DFT results

- Si52N56H16 model of Si-rich a-SiN:H with 13% hydrogen content, reaction Si-H + H2O → Si-OH + H2 of one molecule with one Si-H bond, at one 1.49 Å bond picked as typical, with the attacked Si bonded to 1 H, 1 N and 2 Si, and the leaving H to 1 Si: PBE0-D3(BJ) on r²SCAN+rVV10 geometries (remark: not checked against measurements; the glass is a bond-switching model) energy of the unreacted molecule adjacent to the bond vs. the isolated molecule and guest-free glass -0.70 eV
- Rh(cyclo[C(CHCH3)CHCHCHCH]) adsorbed on Rh(111) precovered with 4.0 N per nm², cell cross-section 1.01 nm^2: optB88-vdW//rev-vdW-DF2 (remark: the same calculation in rev-vdW-DF2 missed its lab check on clean surfaces) E_form (ref. Rh(s), CH4(g), H2(g)) 6.27 eV